{"formula": "CsCaAs (cesium calcium arsenide)", "sg": "P4/nmm", "case": "(001) surface", "xc": "r²SCAN+rVV10", "surface energy [J/m²]": 0.22}
{"formula": "Rh(AsF6)F2 (001)", "sg": "P-1", "xc": "r²SCAN+rVV10", "surface energy [J/m²]": 0.09}
{"formula": "Ba2AuO2I (001)", "sg": "C2/m", "xc": "r²SCAN+rVV10", "surface energy [J/m²]": 0.30}
{"formula": "mercury(II) metavanadate (HgV2O6)", "sg": "C2/m", "case": "(201) surface", "xc": "r²SCAN+rVV10", "surface energy [J/m²]": 0.46}
{"formula": "SrAu2Ge2", "sg": "I4/mmm", "case": "(101) surface", "xc": "GGA-PBE", "surface energy [J/m²]": 0.70}
{"formula": "BaNiS2", "sg": "P4/nmm", "case": "(111) surface, no spin", "xc": "GGA-PBE", "surface energy [J/m²]": 0.29}
{"formula": "CsC2", "sg": "P63/mmc", "case": "(0001) surface", "xc": "r²SCAN+rVV10", "surface energy [J/m²]": 0.10}
{"formula": "intermetallic Au5Ga (11-21)", "sg": "P6_3/mcm", "xc": "r2SCAN meta-GGA", "surface energy [J/m²]": 0.77}
{"formula": "Hf2Ir5Au", "sg": "P4/mmm", "case": "(001) surface", "xc": "r2SCAN meta-GGA", "surface energy [J/m²]": 2.61}
{"formula": "TlSn2As2", "sg": "R-3m", "case": "(10-14) surface", "xc": "r²SCAN+rVV10", "surface energy [J/m²]": 0.62}
{"formula": "intermetallic ZrCu2Zn (311)", "sg": "Fm-3m", "xc": "r2SCAN meta-GGA", "surface energy [J/m²]": 1.89}
{"formula": "Cu3Sb4S8 (100)", "sg": "Pm", "xc": "GGA-PBE", "surface energy [J/m²]": 0.10}
{"formula": "YSnGe (yttrium tin germanide)", "sg": "Cmcm", "case": "(041) surface", "xc": "r2SCAN meta-GGA", "surface energy [J/m²]": 0.78}
{"formula": "LaAlSi3 (lanthanum aluminum silicide)", "sg": "I4mm", "case": "(103) surface", "xc": "r2SCAN meta-GGA", "surface energy [J/m²]": 0.78}
{"formula": "K2W3P3 (potassium tungsten phosphide)", "sg": "P-6m2", "case": "(10-10) surface", "xc": "GGA-PBE", "surface energy [J/m²]": 0.37}
{"formula": "BaIrB2", "sg": "Amm2", "case": "(100) surface", "xc": "r2SCAN meta-GGA", "surface energy [J/m²]": 0.91}